Calculated properties

* Hf3PbC2 (space group P6_3/mmc): r2SCAN meta-GGA D(E) averaged from about 0.4 eV below to about 0.4 eV above EF 0.251 states/eV per atom
* Sr8Ir4Fe3Co (space group R3m): rVV10 D(E) averaged from about 0.4 eV below to about 0.4 eV above EF 0.857 states/eV per atom, spin polarization near the Fermi level -22.80 %, max. atomic spin moment ms 2.129 μ_B
* Cs4CrGeBr12 (space group R-3m), uniaxially strained by -1.5% along [0001]: N12 D(E) averaged from about 0.4 eV below to about 0.4 eV above EF 0.844 states/eV per atom, spin polarization near the Fermi level 27.16 %, max. atomic spin moment ms 2.258 μ_B
* Zr8Co3Cu (space group C222), (010)-plane biaxial strain: -1%: GGA-PBEsol D(E) averaged from about 0.4 eV below to about 0.4 eV above EF 1.202 states/eV per atom, strain-induced change in total energy 1.176 meV/atom, mean in-plane stress σ∥ (positive = tensile) -1.070 GPa
* Ti4Se6TeS (space group P1), fixed Mo4Se6TeS cell: rev-vdW-DF2 D(E) averaged from about 0.4 eV below to about 0.4 eV above EF 0.355 states/eV per atom
* InSb3Al4N8 (space group R3m): GGA-PBEsol D(E) averaged from about 0.4 eV below to about 0.4 eV above EF 0.252 states/eV per atom
* KUCuS3 (space group Cmcm), +1.5% uniaxial strain along [001], other dimensions held: r2SCAN meta-GGA D(E) averaged from about 0.4 eV below to about 0.4 eV above EF 0.316 states/eV per atom, spin polarization near the Fermi level 99.99 %, max. atomic spin moment ms 2.081 μ_B
* ScSb2 (space group P4/nmm): GGA-PBEsol D(E) averaged from about 0.4 eV below to about 0.4 eV above EF 0.589 states/eV per atom, VRH shear modulus G 27.93 GPa, VRH-averaged elastic modulus E 74.28 GPa, C11 114.2 GPa, C12 73.56 GPa, C13 37.42 GPa
* ZrTi3Co2Ni2Ge4 (space group Pm), external pressure of 4.5 GPa: r2SCAN+rVV10 D(E) averaged from about 0.4 eV below to about 0.4 eV above EF 0.668 states/eV per atom
* BaAuSn (space group Pnma): HSE06 hybrid DFT D(E) averaged from about 0.4 eV below to about 0.4 eV above EF 0.490 states/eV per atom
* CrMo2O8 (space group P-3m1): DFT-LDA D(E) averaged from about 0.4 eV below to about 0.4 eV above EF 0.295 states/eV per atom, spin polarization near the Fermi level 98.25 %, max. atomic spin moment ms 1.486 μ_B
* In2GaAs3 (space group C2/m), +2% biaxial strain in (001), no Poisson relaxation: r2SCAN meta-GGA D(E) averaged from about 0.4 eV below to about 0.4 eV above EF 0.324 states/eV per atom, strain-induced change in total energy 8.218 meV/atom, mean in-plane stress σ∥ (positive = tensile) 2.821 GPa
* ZrNbW4Cr2N4 (space group I4mm): OFR2 D(E) averaged from about 0.4 eV below to about 0.4 eV above EF 0.359 states/eV per atom
* Rh5Co (space group P4/mmm): AM05 D(E) averaged from about 0.4 eV below to about 0.4 eV above EF 1.406 states/eV per atom, max. atomic spin moment ms 1.561 μ_B
* Sn4GaS8 (space group F-43m): GGA-PBEsol D(E) averaged from about 0.4 eV below to about 0.4 eV above EF 0.452 states/eV per atom, VRH shear modulus G 12.01 GPa, VRH-averaged elastic modulus E 33.20 GPa, C11 56.81 GPa, C12 42.36 GPa, C44 16.88 GPa
* Fe4CoNi15 (space group P4/mmm), under uniaxial strain of -3% in the [110] direction, other dimensions fixed: r2SCAN meta-GGA D(E) averaged from about 0.4 eV below to about 0.4 eV above EF 0.703 states/eV per atom, spin polarization near the Fermi level -60.11 %, max. atomic spin moment ms 3.170 μ_B, strain-induced change in total energy 13.34 meV/atom, σ (uniaxial, tension positive) -13.59 GPa